## CH3NC(CH3)NCH2 adsorbed on Cu(111)
rev-vdW-DF2 results
remark: this method missed its lab check on binding energies
harmonic free energy of adsorption at 10 Pa (200 °C): -0.12 eV
harmonic free energy of adsorption at 10 Pa (300 °C): 0.17 eV
harmonic free energy of adsorption at 10 Pa (400 °C): 0.46 eV

## atomic Al adsorbed on Al/Co-terminated CoAl(110) precovered with 5.5 P per nm², 0.91 nm² cell
rev-vdW-DF2 results
shortest bond from adsorbate Al to surface P: 2.44 Å
shortest bond from adsorbate Al to surface Al: 2.69 Å
shortest bond from adsorbate Al to surface Co: 2.91 Å

## the reaction HfHNF* → HfHN* + F* on Hf/N-terminated HfN(100)
harmonic transition-state theory on r2SCAN+rVV10//rev-vdW-DF2 results
remark: the same calculation in rev-vdW-DF2 missed its lab check on barriers
log10 of the forward rate constant in s⁻¹ (200 °C): 0.4
log10 of the forward rate constant in s⁻¹ (300 °C): 2.6
log10 of the forward rate constant in s⁻¹ (400 °C): 4.1
log10 of the backward rate constant in s⁻¹ (300 °C, per site at unit coverages): 5.7

## Zn<sub>2</sub>SnO<sub>4</sub> (P<sub>4122</sub>) with 12.5% of the Sn sites occupied by Sb (1.5×10²¹ cm⁻³), periodic array of neutral dopants, at the undoped r2SCAN lattice, no spin-orbit coupling
r2SCAN results
remark: not checked against measurements
Fermi level above the conduction band edge (undoped host with as many electrons in jellium): 1.388 eV

## the aqueous cleavage of the Si-N bond of Si(NH2)(OH)2-NH2 (a cluster model of silicon nitride) by water (helped by NH3), 3 further explicit waters, etchant at 1 mol/L, associative path
ωB97M-V/SMD//B3LYP-D4 results
remark: this method missed its lab check; in ωB97M-V/SMD it lies below a neighboring minimum, so is no barrier from that side
Gibbs energy of the second transition state relative to the separated reactants (H transfer, 25 °C): 15.8 kJ/mol

## NbSi2 [P6222], Cu migration by the vacancy mechanism, on Si's site, paired with a vacancy of Si, rich limits set by the pure elements or spontaneous vacancies, ignoring other compounds
PBEsol on r2SCAN geometries results
remark: the same calculation in r2SCAN missed its lab check; diffusion in real samples may be far faster
activation energy of diffusion with equilibrium vacancies (Nb-rich): 2.70 eV
activation energy of diffusion with equilibrium vacancies (Si-rich): 3.69 eV

## Ni<sub>2</sub>Si [No. 62], Ru diffusion via vacancies, on Ni's site, paired with a vacancy of Ni, axes b < a < c
optB86b-vdW on r2SCAN geometries results
remark: the same calculation in r2SCAN missed its lab check
activation energy of diffusion at a fixed vacancy concentration: 1.33 eV

## β-Si<sub>3</sub>N<sub>4</sub>(0001) covered with NH<sub>2</sub> (6.0 nm⁻²) and NH (6.0 nm⁻²), band of the Si-N stretch of NH2 bonded to Si (3 modes per cell) at the reacting site before the step N-H* + Ru(EtCp)(dmpd) → N-Ru(EtCp)* + Hdmpd (dmpd = 2,4-dimethylpentadienyl), 1.5 nm² cell
PBEsol results
remark: not checked against measurements
infrared intensity (per cell, field normal to the surface): 25 km/mol